Computed values

r²SCAN gives GaBP2 (Cm) a bulk modulus of 116 GPa.

PET-OMat-S (machine-learned potential) gives NiAlPSe (R3m) a bulk modulus of 80 GPa.